First-principles data

crystal  space group  method  refractive index in HSE06  birefringence in HSE06  measured
B<sub>3</sub>Ca<sub>4</sub>KO<sub>9</sub>  Ama2, No. 40  HSE06, on the structure from r2SCAN, of the electrons alone, at long wavelengths  1.698  0.038  -
C<sub>2</sub>Na<sub>2</sub>Pt  P-3m1, No. 164  HSE06, on the structure from r2SCAN+rVV10, of the electrons alone, at long wavelengths  2.688  1.641  -
CsSbB2O6  Pna21  HSE06, on the structure from r2SCAN, of the electrons alone, at long wavelengths  1.701  0.069  -
LuAlF6  R-3  HSE06, on the structure from r2SCAN, of the electrons alone, at long wavelengths  1.390  0.003  -
PbCdF6  R-3  HSE06, on the structure from r2SCAN, of the electrons alone, at long wavelengths  1.542  0.028  -
monoclinic LaO<sub>4</sub>P  -  HSE06, on the structure from r2SCAN, of the electrons alone, at long wavelengths  1.783  0.057  refractive index = 1.787 (monazite, at 589 nm, middle principal value)
CsF<sub>5</sub>Hf  Cm, No. 8  HSE06, on the structure from r2SCAN, of the electrons alone, at long wavelengths  1.503  0.035  -
Na<sub>5</sub>O<sub>12</sub>P<sub>3</sub>Si  R32, No. 155  HSE06, on the structure from r2SCAN, of the electrons alone, at long wavelengths  1.548  0.006  -
CaF<sub>6</sub>Si  R-3, No. 148  HSE06, on the structure from r2SCAN, of the electrons alone  1.359  0.004  -
Li2CaSiO4  I-42m  HSE06, on the structure from r2SCAN, of the electrons alone, at long wavelengths  1.679  0.019  -
Li<sub>2</sub>O<sub>11</sub>Si<sub>5</sub>  C2, No. 5  HSE06, on the structure from r2SCAN+rVV10, of the electrons alone, at long wavelengths  1.477  0.023  -